Computed values

Formula, Method, Result
As_Si defect coordinated to 1 Ti and 4 Si at site 4 in plane 2 of Si/a-Ti0.50Si0.50 junction sample 15, DFT (r2SCAN), dopant-induced volume change 3.68 Å3; residual energy (dopant removed) 0.0010 eV; residual volume change after dopant removal (absolute value) 0.34 Å3
Mo Σ3(112) grain boundary with a vacancy at the loose site and substitutional S at the tight site (2-fold supercell), "r²SCAN (on a learned potential's structure)", RA product 1.461 fΩ m²
O-covered W(110) under a strain of +1%, the mean of r²SCAN and BEEF-vdW, O adatom adsorption energy (1/4 ML) -4.19 eV; energy of adsorption of additional oxygen from 1/4 up to 1/2 monolayer coverage -4.13 eV; E_ads(O) from 1/2 to 1 ML -3.61 eV; work function change at 1/4 ML -0.05 eV; ν⊥(O) at 1/4 ML 493 cm-1; energy of surface–subsurface layer interchange in the presence of chemisorbed O 0.00 eV atom⁻¹
"B hopping along Si²⁺-N(for O)-Si²⁺ at a Si(001)/SiO2 interface, model A (across 14: Si-O-Si 142°) at +5.0% strain", PET-MAD (a learned potential), ΔE of the hop -0.0369 eV; energy barrier for the hop 1.76 eV
oxidative addition of the H3Si–SiH2Cl bond to Al(CH3), CCSD(T) at the basis limit, activation barrier for insertion 65.54 kJ/mol; reaction energy ΔE -111.73 kJ/mol; S–T splitting of the inserting fragment 205.22 kJ/mol
Mo Σ3(111) grain boundary with a vacancy at the loose site (2-fold supercell), PET-MAD (a learned potential), per-defect segregation energy -1.85 eV; excess free volume 0.219 Å
O2 with 3/4 ML coadsorbed oxygen on a Pt(111)-supported Os monolayer at -4.8% strain, PET-MAD (a learned potential), dissociation barrier of O2 0.00 eV; dissociative ΔE_ads of O2 -4.90 eV
Ru (11-23) grain boundary with substitutional S at the loose site, "PET-MAD (a learned potential, grain ang: 16, relaxed ang: 12)", per-defect segregation energy -1.84 eV; grain boundary energy 0.546 J m-2; excess free volume 0.620 Å
"C diffusion step in oxygen-deficient amorphous SiO2 (one O vacancy, strain +0.2%, path Si³⁺→O→Si⁴⁺, across #1, Si-O-Si = 115°)", PET-MAD (a learned potential), ΔE of the hop -0.165 eV; energy barrier for the hop 0.718 eV
the insertion of CClBr into H3Si-SiH3, "OrbMol (a learned potential, on PBE0 structures)", activation barrier for insertion 9.37 kJ/mol; reaction energy ΔE -325.21 kJ/mol; S–T splitting of the inserting fragment 76.16 kJ/mol
O-covered Y(0001) under a strain of +5%, PET-MAD (a learned potential), O adatom adsorption energy (1/4 ML) -7.51 eV; energy of adsorption of additional oxygen from 1/4 up to 1/2 monolayer coverage -7.35 eV; E_ads(O) from 1/2 to 1 ML -7.28 eV; ν⊥(O) at 1/4 ML 198 cm-1
oxidative addition of the H3C–SiH3 bond to GeCl(NH2), "OrbMol (a learned potential, on PBE0 structures)", activation barrier for insertion 176.72 kJ/mol; reaction energy ΔE -39.31 kJ/mol